DFT results

Compound	Symmetry	Case	Functional	Remark	Result
the gas-phase ligand exchange Ir(acac)(cod) + Al(CH3)3 → Ir(CH3)(cod) + Al(acac)(CH3)2	-	acac: acetylacetonate, cod: 1,5-cyclooctadiene	ωB97M-V//ωB97X-D3(BJ)	not checked against measurements; a lower saddle may exist	transition-state enthalpy at 298 K (relative to the separated reactants, singlet path, step 2 of 2) -92.9 kJ/mol
first transition state in the aqueous cleavage of the Si-O bond of Si(OH)3-OH by OH⁻	-	6 further explicit waters, etchant at 1 mol/L, associative path; at this point: Si-O forms and H transfer	B3LYP-D4/C-PCM	-	Si-O distance (bond to the leaving group) 1.652 Å; magnitude of the imaginary frequency 198 cm-1; Si-O distance (forming bond) 2.355 Å; angle between the forming bond and the bond to the leaving group 83 degrees
α-cristobalite SiO₂(101) slab bearing 4.9 single silanols (≡Si-OH) per square nanometer of surface	-	band of the symmetric C-H stretch of CH3 bonded to Si (3 modes per cell) at the reacting site before the step O-SiMe3* + HfCl4 → O-HfCl3* + SiMe3Cl (earlier: SiMe3(NMe2) binds at O-H and loses NMe2 as HNMe2), computational cell 1.6 nm² in area	r²SCAN+rVV10	-	mean length of the stretching bonds 1.095 Å; Cartesian force constant between the bond's two atoms (along the bond) 30.0 eV/Å²
amorphous InZnO_x (In/Zn = 1/5)	-	Zn atom (bonded to 4 O at 1.90 to 2.10 Å), non-defective cell, melt-quench realization 3	r2SCAN meta-GGA	such values missed their lab check; a learned potential made the glass	quadrupole coupling C_Q of ⁶⁷Zn 20.1 MHz; field-gradient asymmetry η 0.41
free-standing HfO₂ slab (parent phase: polar orthorhombic Pca21, orientation: (101), cation layers: 8)	-	polarization along c, NH substituted for O on both surfaces, 1 per surface per 36 Å² cell	r²SCAN+rVV10	not checked against measurements; the bare film is only metastable; it may have no barrier to the lower form; sensitive to the arrangement of H; only metastable	change in ionisation energy from the bare film (from the bulk band edge, mean of both faces) -0.51 eV
a vacancy of Pt beside an adatom of H in free-standing monolayer 1T-PtSe2	-	-	dielectric-dependent range-separated hybrid r²SCAN	depends on the cell's size; the same atoms are lower as another defect; such values missed their lab check	transition level above valence band (0/-1) 1.74 eV; transition level below conduction band (0/-1) 0.74 eV; transition level relative to the vacuum level (0/-1) -4.71 eV
Nb4N3	I4/mmm	Zn migration by the vacancy mechanism, on Nb's site, paired with a vacancy of Nb	r2SCAN meta-GGA	-	Bader charge of Zn (in the lowest state) 0.44 e; magnetic moment of Zn (in the lowest state) 0 μB; relaxation volume (in the lowest state) -3.8 Å³; shortest Zn-N distance (in the lowest state) 2.27 Å; shortest Zn-Nb distance (in the lowest state) 2.78 Å
hexagonal lanthanum(III) oxide	P3̄m1, #164	vanadium incorporated on the La sublattice, net magnetization 1 μB (q = +1), 2 μB (q = 0)	DD-r²SCAN + one-dimensional multiphonon theory with HSE06 coupling	the host also self-traps holes; from an extrapolated curve; such values missed their lab check badly, and real capture can be far faster	direct multiphonon capture cross-section at 300 K (hole capture at charge 0) 1.2e-21 cm²
reduced-density amorphous InGaZnO₄ (ρ = 5.24 g cm⁻³)	-	O atom (bonded to 1 In, 1 Ga and 1 Zn; 3.98 Å from the defect) at interstitial H (charge +1; as a hydroxyl; nearest metals Zn at 2.4 Å, Zn at 2.4 Å, Zn at 2.7 Å, In at 2.8 Å and Ga at 2.9 Å)	LAK on r²SCAN geometries	such values missed their lab check; a learned potential made the glass; includes a lasting rearrangement of the glass	quadrupole coupling C_Q of ¹⁷O 5.06 MHz
ZB gallium(III) arsenide	-	Ga(As)-C(As) complex, ground-state structure at each charge state q	HSE06 hybrid DFT	the spin is unsure; it may have changed its form	transition level above the valence band top at -2% biaxial strain in the (001) plane in the most favourable orientation (+1/0) 0.050 eV
the aqueous equilibrium [TaO(OH)4(H2O)]⁻ + C9H7NO ⇌ [TaO(C9H6NO)(OH)3]⁻ + 2 H2O	-	ligand, in any protonation state: 8-hydroxyquinolinate	r²SCAN-D4/SMD//B3LYP-D4 with no outer waters	not checked against measurements, and ωB97M-V/SMD's mean absolute error on binding constants is 9.3 log units	log10 of the equilibrium constant at 25 °C 7.1
tetragonal CuAu	P4/mmm, #123	cleavage along the (100) plane, tetragonal L1_0, initial layer spacing d = 2.01 Å across the cleavage plane, two mixed Cu/Au-terminated surfaces	r2SCAN meta-GGA	-	traction (at a rigid opening of 0.15 Å) 10.3 GPa; traction (at a rigid opening of 0.3 Å) 15.9 GPa; traction (at a rigid opening of 0.45 Å) 18.0 GPa; traction (at a rigid opening of 0.53 Å) 18.3 GPa; traction (at a rigid opening of 0.6 Å) 18.1 GPa; traction (at a rigid opening of 0.8 Å) 16.4 GPa
polar Pca2₁ HfO₂ containing Y on 12.5% of cation sites together with compensating O-site vacancies on 3.12% of O sites	-	(111) film, +2% biaxial strain, one Hf₂₈Y₄O₆₂ SQS	r²SCAN+rVV10	-	mean Bader charge of Hf 2.73 e
zinc-blende InP	F-43m	Be on In's site next to O on P's site, charge 0, C3v symmetry, local vibrational mode: the 8th highest of 8, in a phonon gap	r2SCAN meta-GGA	its lab check passed, but had no case like this	isotope shift of the harmonic wavenumber (¹⁸O in place of ¹⁶O at the defect's O) -9.6 cm-1
amorphous indium gallium zinc oxide with an atomic ratio of In:Ga:Zn = 4:1:1	-	In atom (with a share of the trapped electrons; neighbours O at 2.06, 2.21, 2.25 and 2.29 Å; nearest metal In at 2.87 Å; 1.88 Å from the defect) at an O vacancy (charge 0; the missing O was bonded to 3 In and 1 Zn; nearest metals In at 1.9 Å, In at 2.2 Å, Zn at 2.5 Å, In at 2.6 Å and Ga at 3.2 Å)	LAK ΔSCF on r²SCAN geometries	not checked against measurements; a learned potential made the glass	core-level In 3d binding-energy shift (relative to its element's mean in the defect-free film) -0.61 eV
the reaction Al(N(CH3)2)2(EtCp)* → Al(N(CH3)2)2* + (EtCp)* on Al-terminated Ni2Al3(10-11)	-	-	r²SCAN+rVV10//rev-vdW-DF2	the same calculation in rev-vdW-DF2 missed its lab check; an adsorbate's ring lies on the surface, and has nearly left its metal	activation barrier from the adsorbed reactant 0.43 eV